tetragonal RuLaSi in P4/nmm, tetragonal by DFT (r2SCAN) → ħω_ph at 50% of cumulative ρ(77 K) 11 meV
hexagonal AlPtZr in P6̄2m, hexagonal by PBEsol + SOC → ħω_ph at 50% of cumulative ρ(77 K) 8.5 meV
orthorhombic TaTiB₂ in Amm2, orthorhombic by DFT (r2SCAN) → ħω_ph at 50% of cumulative ρ(77 K) 20 meV
tetragonal In₂Ca₂Sr₂N in I4₁/amd, tetragonal by DFT (r2SCAN) → ħω_ph at 50% of cumulative ρ(77 K) 8.8 meV
hexagonal PtSrSb in P6̄m2, hexagonal by DFT (r2SCAN) → ħω_ph at 50% of cumulative ρ(77 K) 7.1 meV
cuprostibite (Cu₂Sb) by PBEsol + SOC → ħω_ph at 50% of cumulative ρ(77 K) 11 meV
orthorhombic CuLaCaSi₃ in Fmmm, orthorhombic by DFT (r2SCAN) → ħω_ph at 50% of cumulative ρ(77 K) 18 meV
tetragonal Pt₅ScSi in P4/mmm, tetragonal by DFT (r2SCAN) → ħω_ph at 50% of cumulative ρ(77 K) 12 meV
LaPdAu4 in P-6m2 by DFT (r2SCAN) → ħω_ph at 50% of cumulative ρ(77 K) 4.2 meV
tetragonal Ni₂LuB₂C in I4/mmm, tetragonal by DFT (r2SCAN) → ħω_ph at 50% of cumulative ρ(77 K) 14 meV
cubic MgY₃N in Pm3̄m, cubic by DFT (r2SCAN) → ħω_ph at 50% of cumulative ρ(77 K) 6.6 meV
orthorhombic AgRhMg₄La₂ in Amm2, orthorhombic by DFT (r2SCAN) → ħω_ph at 50% of cumulative ρ(77 K) 8.2 meV
hexagonal GaIrTa in P6̄2m, hexagonal by DFT (r2SCAN) → ħω_ph at 50% of cumulative ρ(77 K) 14 meV
ZrNiBi in F-43m by DFT (r2SCAN) → ħω_ph at 50% of cumulative ρ(77 K) 9.0 meV
TiFe in Pm-3m by DFT (r2SCAN) → ħω_ph at 50% of cumulative ρ(77 K) 23 meV
tetragonal Cu₂TiP in I4₁/amd, tetragonal by DFT (r2SCAN) → ħω_ph at 50% of cumulative ρ(77 K) 19 meV
cubic SnLu₃C in Pm3̄m, cubic by DFT (r2SCAN) → ħω_ph at 50% of cumulative ρ(77 K) 11 meV
BaTaS3 in P63/mmc by PBEsol + SOC → ħω_ph at 50% of cumulative ρ(77 K) 14 meV
tetragonal In₂CuBaGe in I4mm, tetragonal by DFT (r2SCAN) → ħω_ph at 50% of cumulative ρ(77 K) 11 meV
hexagonal Pt₅Ba in P6/mmm, hexagonal by PBEsol + SOC → ħω_ph at 50% of cumulative ρ(77 K) 9.9 meV
tetragonal WNbTa₄ in P4/mmm, tetragonal by DFT (r2SCAN) → ħω_ph at 50% of cumulative ρ(77 K) 14 meV
YMg2ZrAu4 in P4/mmm by PBEsol + SOC → ħω_ph at 50% of cumulative ρ(77 K) 4.6 meV
Hf2InC MAX phase in P63/mmc by PBEsol + SOC → ħω_ph at 50% of cumulative ρ(77 K) 15 meV
orthorhombic GaNiNd in Pnma, orthorhombic by DFT (r2SCAN) → ħω_ph at 50% of cumulative ρ(77 K) 10 meV